First-principles data

1. Ba<sub>2</sub>ZnTeO<sub>6</sub> (R-3m): DFT-r2SCAN distance to the next valence band 0.00 eV
2. K2PrIO6 (Fm-3m): DFT-r2SCAN distance to the next valence band 0.00 eV
3. Cs2Li2TiO4 (P-1): DFT-r2SCAN distance to the next valence band 0.03 eV
4. La<sub>6</sub>Al<sub>2</sub>SiS<sub>14</sub> (P3): DFT-r2SCAN distance to the next valence band 0.05 eV
5. TlCdHfF<sub>7</sub> (Cmcm): DFT-r2SCAN distance to the next valence band 0.00 eV
6. C<sub>15</sub>H<sub>15</sub>BrO<sub>3</sub> (P2<sub>1</sub>): r2SCAN+rVV10 distance to the next valence band 0.00 eV
7. Na<sub>2</sub>BeSnCl<sub>6</sub> (R3): r2SCAN+rVV10 distance to the next valence band 1.24 eV
8. yttrium cobaltite (Pnma): r2SCAN+U distance to the next valence band 0.00 eV
9. CsSb(SO<sub>4</sub>)<sub>2</sub> (P2<sub>1</sub>2<sub>1</sub>2<sub>1</sub>): DFT-r2SCAN distance to the next valence band 0.00 eV
10. RbHI (C2/m): r2SCAN+rVV10 distance to the next valence band 0.05 eV
11. C10H13Br2N (Fdd2): r2SCAN+rVV10 distance to the next valence band 0.13 eV
12. Ca<sub>5</sub>CdSe<sub>6</sub> (C2/m): r2SCAN+rVV10 distance to the next valence band 0.00 eV
13. Sr<sub>2</sub>H<sub>2</sub>IBr (P4mm): r2SCAN+rVV10 distance to the next valence band 0.55 eV
14. Ba2Zr3S8 (C2/m): r2SCAN+rVV10 distance to the next valence band 0.10 eV
15. Rb<sub>2</sub>SiOSe<sub>2</sub> (C2/m): r2SCAN+rVV10 distance to the next valence band 0.01 eV
16. NaLiGa<sub>2</sub>Si<sub>4</sub>O<sub>12</sub> (C2): DFT-r2SCAN distance to the next valence band 0.07 eV